r2SCAN+rVV10 gives CsLiHg2Br6 (P1) a calculated density of 5.24 g/cm³ and an atomization energy per atom of 2.36 eV/atom.

r2SCAN+rVV10 gives Tl2Cd3Se4 (P42/nnm) a calculated density of 6.97 g/cm³, an E_hull (compound itself excluded from the hull) of 89 meV/atom and an atomization energy per atom of 2.70 eV/atom.

As measured, MnS2 (Pa-3) has a density of 3.463 g/cm³ (cubic). r2SCAN+rVV10 gives hauerite (manganese disulfide) a calculated density of 3.62 g/cm³, an E_hull (compound itself excluded from the hull) of 62 meV/atom and an atomization energy per atom of 3.94 eV/atom.

r2SCAN+D4 gives NH4HPCl3 (P-1) a calculated density of 1.69 g/cm³ and an E_hull (compound itself excluded from the hull) of 36 meV/atom.

r2SCAN meta-GGA gives Na2IrTl (Fm-3m) a calculated density of 9.16 g/cm³, an E_hull (compound itself excluded from the hull) of 549 meV/atom, an atomization energy per atom of 2.40 eV/atom and a total density of states (TDOS) at EF of 0.24 per eV per atom.

r2SCAN meta-GGA gives TiFeGe (Pnma) a calculated density of 6.83 g/cm³, an atomization energy per atom of 4.92 eV/atom and a total density of states (TDOS) at EF of 0.249 per eV per atom.

r2SCAN meta-GGA gives Ce3Ni7Al13Ge6 (R3m) a calculated density of 5.45 g/cm³, an E_hull (compound itself excluded from the hull) of 35 meV/atom, an atomization energy per atom of 4.54 eV/atom and a total density of states (TDOS) at EF of 0.34 per eV per atom.

r2SCAN meta-GGA predicts that Ac2ZnHfO6 (I4/m) has a calculated density of 9.60 g/cm³, an E_hull (compound itself excluded from the hull) of 7 meV/atom and an atomization energy per atom of 6.51 eV/atom.

r2SCAN+rVV10 predicts that CuPaO4 (P4/nmm) has a calculated density of 7.50 g/cm³, an E_hull (compound itself excluded from the hull) of 176 meV/atom and an atomization energy per atom of 6.10 eV/atom.

DFT (PBE) predicts that KIF4 (potassium tetrafluoroiodate) (Pm-3m) has a calculated density of 2.47 g/cm³, an E_hull (compound itself excluded from the hull) of 24 meV/atom and an atomization energy per atom of 3.06 eV/atom.

DFT (PBEsol) predicts that Pr2InSb4 (P-4m2) has a calculated density of 7.17 g/cm³ and a total density of states (TDOS) at EF of 0.30 per eV per atom.

r2SCAN meta-GGA predicts that PbBiFeS4 (Imm2) has a calculated density of 5.98 g/cm³, an E_hull (compound itself excluded from the hull) of 60 meV/atom and an atomization energy per atom of 3.56 eV/atom.

r2SCAN meta-GGA gives Lu3Ni2CuAl3 (P-62m) a calculated density of 8.42 g/cm³, an E_hull (compound itself excluded from the hull) of 19 meV/atom, an atomization energy per atom of 4.68 eV/atom and a total density of states (TDOS) at EF of 0.60 per eV per atom.

DFT (PBE) gives Sc2Ru (I4/mmm) a calculated density of 5.29 g/cm³, an E_hull (compound itself excluded from the hull) of -43 meV/atom, an atomization energy per atom of 5.47 eV/atom and a total density of states (TDOS) at EF of 0.22 per eV per atom.

DFT (PBE) gives CeTcSi2 (P21/m) a calculated density of 6.54 g/cm³, an E_hull (compound itself excluded from the hull) of 32 meV/atom, an atomization energy per atom of 5.76 eV/atom and a total density of states (TDOS) at EF of 1.34 per eV per atom.

DFT (PBE) gives Ti3Sn2B4 (P-6m2) a calculated density of 6.08 g/cm³, an E_hull (compound itself excluded from the hull) of 55 meV/atom, an atomization energy per atom of 5.98 eV/atom and a total density of states (TDOS) at EF of 0.25 per eV per atom.

When NaBr (Fm-3m) is measured, the density is 3.21 g/cm³ (NaCl type) and the cohesive energy is 3.04 eV per atom (NaCl structure). r2SCAN+rVV10 predicts that rock-salt sodium bromide has a calculated density of 3.33 g/cm³, an E_hull (compound itself excluded from the hull) of -457 meV/atom and an atomization energy per atom of 3.11 eV/atom.

DFT (PBE) gives BaZn(SeO3)2 (R-3) a calculated density of 4.85 g/cm³, an E_hull (compound itself excluded from the hull) of 51 meV/atom and an atomization energy per atom of 4.14 eV/atom.

r2SCAN+U gives Fe3TiO6 (Cm) a calculated density of 4.86 g/cm³ and an E_hull (compound itself excluded from the hull) of 60 meV/atom.

Measurements on BaTe (Fm-3m) find a density of 5.13 g/cm³ (298 K) and a cohesive energy of 707 kJ/mol (heats of formation). DFT (PBE) gives BaTe (barium telluride) (Cmcm) a calculated density of 5.34 g/cm³, an E_hull (compound itself excluded from the hull) of 111 meV/atom and an atomization energy per atom of 3.86 eV/atom.

Experimentally, Pd3S (orthorhombic high-temperature phase, Ama2) has a density of 9.58 g/cm³ (quenched, direct density measurement). r2SCAN meta-GGA gives Pd3S (Cmcm) a calculated density of 9.24 g/cm³, an E_hull (compound itself excluded from the hull) of -5 meV/atom, an atomization energy per atom of 4.08 eV/atom and a total density of states (TDOS) at EF of 0.247 per eV per atom.

r2SCAN+rVV10 gives InC3Te (P-6m2) a calculated density of 4.60 g/cm³, an atomization energy per atom of 5.82 eV/atom and a total density of states (TDOS) at EF of 0.003 per eV per atom.

r2SCAN meta-GGA gives Zr5CuSi3 (P63/mcm) a calculated density of 6.13 g/cm³, an E_hull (compound itself excluded from the hull) of 93 meV/atom, an atomization energy per atom of 5.86 eV/atom and a total density of states (TDOS) at EF of 0.57 per eV per atom.

r2SCAN+rVV10 predicts that KNaIn2Te4 (I-4) has a calculated density of 4.45 g/cm³, an E_hull (compound itself excluded from the hull) of 60 meV/atom and an atomization energy per atom of 2.92 eV/atom.